Within PBEsol, a neutral Al vacancy in Ta2CoAl3 (P63/mmc) (36-atom cell, from the pure elements) is found to have a ΔE_f of 3.0 eV.

Neutral antisite aluminum on the manganese sublattice (Al_Mn) (next to 6 Mn) in AlMn8NbHf2 (No. 156) (pure-element reservoirs, 36-atom supercell) was studied in PBEsol, where its ΔE_f equals 0.2 eV.